Calculated properties

## surface-hydroxylated (0001) α-Al2O3 (areal density of bridging OH = 15.3 nm⁻²), O atom (in CH3AlClO3; bonded to O and Al; accepting an H bond from O) of the adsorbed product of the step O-AlMeCl* + O3 → O-AlCl(OOOMe)* (earlier: AlMe2Cl monomer binds at O-H and loses Me as CH4), coverage 0.73 per nm²
r2SCAN on r2SCAN+rVV10 geometries results
remark: the product may have lower forms
Bader atomic charge q(O) in the electronic ground state: -0.72 e

## bare monoclinic HfO2(001), surface O atom (bonded to O and 2 Hf; level with the adsorbate-free surface's top heavy atom; one of 2 alike) beside reacted F2 (split into 2 × F (on Hf)), coverage 0.95 per nm²
r2SCAN on r2SCAN+rVV10 geometries results
remark: the surface is metastable, as it has a lower form; other products may be lower
Bader atomic charge q(O) in the electronic ground state: -0.69 e
spread of the O 1s initial-state shifts across like atoms (highest minus lowest): 0.07 eV

## (101) face of alpha-cristobalite SiO2 carrying 4.9 hydroxyls per square nanometre as single silanols, surface O atom (bonded to Si, and to V of the adsorbate; 0.1 Å above the adsorbate-free surface's top heavy atom) beside the adsorbed product of the step O-VOCl2* + NH3 → O-VOCl(NH2)* + HCl (earlier: VOCl3 binds at O-H and loses Cl as HCl), coverage 0.61 per nm²
r2SCAN on r2SCAN+rVV10 geometries results
remark: the product may have lower forms
Bader atomic charge q(O) in the electronic ground state: -1.30 e
O Bader charge (core-hole state, incl. hole charge): -0.79 e

## hexagonal La2O3 [P-3m1], Zr on La's site, charge -1
r2SCAN results
mean QTAIM charge q(O) of 3 atoms 2.1 Å from the centre of the defect: -1.40 e
mean QTAIM charge q(O) of 2 atoms 2.2 Å from the centre of the defect: -1.38 e
mean QTAIM charge q(O) of 2 atoms 3.4 Å from the centre of the defect: -1.42 e
mean QTAIM charge q(La) of 4 atoms 3.5 Å from the centre of the defect: 1.99 e
net Bader charge of one lanthanum atom located 3.8 Å from the centre of the defect: 2.06 e
mean QTAIM charge q(La) of 2 atoms 3.9 Å from the centre of the defect: 2.10 e